molybdenum chromium carbide MoCrC2 in P-3m1, No. 164, point defect C_Cr[0] (site 2 of 2), calculated in a cell of 32 atoms
functional: r2SCAN+rVV10
electronic DOS in a window of about ±0.4 eV centered on the Fermi energy: 0.462 states/eV per atom

purple plague (AuAl2), point defect Ni_Al, 1 of 16 replaced
functional: PBEsol
electronic DOS in a window of about ±0.4 eV centered on the Fermi energy: 0.379 states/eV per atom

Co2Si in Pnma, Cu substituting for Si, 1 in 8
functional: r2SCAN
electronic DOS in a window of about ±0.4 eV centered on the Fermi energy: 0.749 states/eV per atom
DOS spin polarization near E_F: -46.24 %
total magnetic moment per cell: 15.28 μ_B
maximum site-projected spin moment: 1.430 μ_B

Ba2Ag2NiO2Se2 in I4/mmm
functional: HSE06
electronic DOS in a window of about ±0.4 eV centered on the Fermi energy: 0.001 states/eV per atom
maximum site-projected spin moment: 1.747 μ_B

KLaTa2O6 in Fm-3m, Sr substituting for K, 1 in 4
functional: mBEEF
electronic DOS in a window of about ±0.4 eV centered on the Fermi energy: 0.301 states/eV per atom

Pd6Ag2B in Fm-3m, neutral B vacancy, 36-atom cell
functional: AM05
remark: doubtful
electronic DOS in a window of about ±0.4 eV centered on the Fermi energy: 0.752 states/eV per atom

La-Pd-Rh-Hg compound LaPdRh3Hg in R3m, No. 160
functional: PBEsol+SOC
electronic DOS in a window of about ±0.4 eV centered on the Fermi energy: 1.187 states/eV per atom

IrIn3 in Pnma, (100) surface, 11.2 Å film
functional: HSE06
electronic DOS in a window of about ±0.4 eV centered on the Fermi energy: 0.379 states/eV per atom

Sc6Ge2PS3 in C2/m, No. 12, point defect Vac_Ge[0], calculated in a cell of 36 atoms
functional: r2SCAN
electronic DOS in a window of about ±0.4 eV centered on the Fermi energy: 0.305 states/eV per atom

niobium oxide NbO in Pm-3m, No. 221
functional: PBEsol
electronic DOS in a window of about ±0.4 eV centered on the Fermi energy: 0.403 states/eV per atom

Mg-Ni-Al compound MgNi2Al in Fm-3m, No. 225, point defect Al_Mg[0], calculated in a cell of 32 atoms
functional: PBEsol
electronic DOS in a window of about ±0.4 eV centered on the Fermi energy: 0.544 states/eV per atom

Pd-Au-In compound Pd3Au12In in P4/mmm, No. 123, point defect In_Pd[0] (site 1 of 2), calculated in a cell of 32 atoms
functional: MS1
electronic DOS in a window of about ±0.4 eV centered on the Fermi energy: 0.353 states/eV per atom

iridium indium selenide Ir4InSe8 in I-4m2, No. 119, point defect Rh_Ir, 1 of 8 replaced
functional: r2SCAN
electronic DOS in a window of about ±0.4 eV centered on the Fermi energy: 0.471 states/eV per atom

zirconium zinc nitride Zr3Zn3N in Fd-3m, No. 227, point defect Al_Zn (12-fold site), 1 of 12 replaced
functional: HSE06
electronic DOS in a window of about ±0.4 eV centered on the Fermi energy: 0.502 states/eV per atom

Ti4RhCo in P4/mmm, neutral Co-on-Ti antisite (next to 4 Co, 1 Rh and 9 Ti), 24-atom cell
functional: optPBE-vdW
electronic DOS in a window of about ±0.4 eV centered on the Fermi energy: 0.995 states/eV per atom
DOS spin polarization near E_F: 2.13 %
maximum site-projected spin moment: 0.657 μ_B

epsilon-TiO, point defect Ce_Ti (6-fold site), 16.7% Ce-doped
functional: r2SCAN+rVV10
remark: doubtful: the average over energy may be far from the value at the Fermi level itself, and can even change the other way
electronic DOS in a window of about ±0.4 eV centered on the Fermi energy: 0.556 states/eV per atom

Zr2N2Te in P-3m1, No. 164
functional: mBEEF
electronic DOS in a window of about ±0.4 eV centered on the Fermi energy: 0.104 states/eV per atom

Au7CdInGa2 in C2
functional: LDA
electronic DOS in a window of about ±0.4 eV centered on the Fermi energy: 0.305 states/eV per atom

Ta4C2SbAs in P-6m2
functional: r2SCAN
electronic DOS in a window of about ±0.4 eV centered on the Fermi energy: 0.351 states/eV per atom

Ta-Mo-Ir compound TaMoIr2 in P4/mmm, No. 123, point defect Vac_Ir[0], calculated in a cell of 32 atoms
functional: HSE06
electronic DOS in a window of about ±0.4 eV centered on the Fermi energy: 0.562 states/eV per atom

RhCoZnSn in F-43m, Mn substituting for Co, 25% Mn
functional: SCAN+rVV10
electronic DOS in a window of about ±0.4 eV centered on the Fermi energy: 0.355 states/eV per atom
DOS spin polarization near E_F: 1.19 %
maximum site-projected spin moment: 3.835 μ_B

Mn-Ni-Al compound MnNi2Al4 in R-3m, No. 166, point defect Cu_Ni, 1 of 8 replaced
functional: HSE06
electronic DOS in a window of about ±0.4 eV centered on the Fermi energy: 0.243 states/eV per atom
DOS spin polarization near E_F: 9.42 %
total magnetic moment per cell: 14.99 μ_B
maximum site-projected spin moment: 3.732 μ_B

Mg-Sc compound Mg5Sc3 in Cmmm, No. 65, point defect Vac_Sc[0] (14-fold site), calculated in a cell of 32 atoms
functional: PBEsol
electronic DOS in a window of about ±0.4 eV centered on the Fermi energy: 0.913 states/eV per atom

MgV4O8 in Pm, neutral Mg-on-V antisite (site 4 of 4), 26-atom cell
functional: PBEsol
electronic DOS in a window of about ±0.4 eV centered on the Fermi energy: 0.430 states/eV per atom
total magnetic moment per cell: 9 μ_B
maximum site-projected spin moment: 1.200 μ_B

ytterbium silver selenide YbAgSe2 in P212121, No. 19, point defect Hg_Ag, 1 of 8 replaced
functional: r2SCAN
remark: doubtful: two programs disagree under PBEsol
electronic DOS in a window of about ±0.4 eV centered on the Fermi energy: 2.935 states/eV per atom

Ag-Cu-Zn compound Ag3CuZn12 in P4/mmm, No. 123, point defect Cd_Zn (site 2 of 5), 8.33% Cd-doped
functional: r2SCAN
electronic DOS in a window of about ±0.4 eV centered on the Fermi energy: 0.254 states/eV per atom

tungsten molybdenum vanadium selenide W2MoVSe8 in Pmm2, No. 25
functional: HSE06
remark: doubtful: a missing or small moment may come from starting with too little spin, or none
electronic DOS in a window of about ±0.4 eV centered on the Fermi energy: 0.244 states/eV per atom

cadmium indium vanadium arsenide Cd2InVAs4 in I-4, No. 82, point defect Ti_V, 1 of 4 replaced
functional: HSE06
electronic DOS in a window of about ±0.4 eV centered on the Fermi energy: 0.293 states/eV per atom

barium magnesium aluminum germanide Ba2Mg3AlGe4 in P-4m2, No. 115, point defect Ba_i[0], calculated in a cell of 30 atoms
functional: mBEEF
electronic DOS in a window of about ±0.4 eV centered on the Fermi energy: 0.199 states/eV per atom

niobium rhodium silicide NbRh5Si in P4/mmm, No. 123, point defect Fe_Rh (11-fold site), 1 of 20 replaced
functional: HISS
electronic DOS in a window of about ±0.4 eV centered on the Fermi energy: 0.362 states/eV per atom
DOS spin polarization near E_F: -3.45 %
total magnetic moment per cell: 1.526 μ_B
maximum site-projected spin moment: 3.450 μ_B

KCuFCl2 in I4/mcm, Se substituting for Cl, 1 in 12
functional: PBEsol
remark: doubtful: it relaxed to a cell whose proportions differ from the given one's by over 8%
electronic DOS in a window of about ±0.4 eV centered on the Fermi energy: 0.348 states/eV per atom

iridium cobalt lead oxide IrCoPbO6 in P312, No. 149
functional: PBEsol
electronic DOS in a window of about ±0.4 eV centered on the Fermi energy: 0.666 states/eV per atom